{"compound": "L12 Ni₃Pt", "method": "DFT-PBEsol", "net moment [μB per atom]": 0.59, "measured": "saturation moment per atom 0.38 μB (Cu3Au type (L1_2), ordered, annealed, ordered; extrapolated to 0 K)"}
{"compound": "indium monotelluride", "system": "two-dimensional crystal, uniaxial strain of +0.5% in the sheet plane, transverse to the shortest primitive vector", "method": "DFT-PBE", "ionization potential [eV]": 5.41}